Computed values

Crystal; Symmetry; Theory; Result
ordered TcSe0.5S1.5; P-1, No. 2; r²SCAN+rVV10; "effective mass of holes at 17° to the ac-plane normal 0.81 m0; hole band mass in a direction inclined at 20° to [001] 1.1 m0; hole effective mass at 3 degrees from the crystallographic a direction 3.1 m0"
SrPbCdO2Br2; Cm, No. 8; r²SCAN; "valence-band hole effective mass at an angle of 19° to the reciprocal axis a* 1.4 m0; effective mass of holes in the b direction 2.6 m0; hole band mass in a direction inclined at 19° to [001] 3.1 m0"
C4H16CoN11O3; C2/c, No. 15; r²SCAN+rVV10; mh* along [101] 2.6 m0
LuMoO4; C2/c, No. 15; r²SCAN+U; "hole band mass in a direction inclined at 16° to [001] 3.2 m0; valence-band hole effective mass at an angle of 16° to the reciprocal axis a* 22 m0; effective mass of holes in the b direction 38 m0"
CsBaB3O6; P321, No. 150; r²SCAN; "hole effective mass in the ab plane 1.7 m0; hole effective mass along the c axis 6.5 m0"
CuAlGe2S6; C2/c; r²SCAN; "valence-band hole effective mass at an angle of 15° to the reciprocal axis a* 1.2 m0; effective mass of holes in the b direction 1.5 m0; hole band mass in a direction inclined at 15° to [001] 11 m0"
K2Li(NH2)3; P42/m, No. 84; r²SCAN; "hole effective mass in the ab plane 20 m0; hole effective mass along the c axis 14 m0"
Rb2Ce2S5; Cmce; r²SCAN+rVV10; "hole effective mass along the c axis 1.1 m0; effective mass of holes in the b direction 1.2 m0"
Na2PdSeS; Cmc21, No. 36; r²SCAN; "hole effective mass along [100] 1.6 m0; hole effective mass along the c axis 1.7 m0; effective mass of holes in the b direction 3.2 m0"
PS2F; Pnna, No. 52; r²SCAN+rVV10; "hole effective mass along [100] 0.31 m0; hole effective mass along the c axis 4.6 m0; effective mass of holes in the b direction 7.0 m0"
NaBePO4; I-4, No. 82; r²SCAN; "hole effective mass in the ab plane 12 m0; hole effective mass along the c axis 13 m0"
CsZnBe3F9; P-6c2, No. 188; r²SCAN; hole effective mass along the c axis 9.2 m0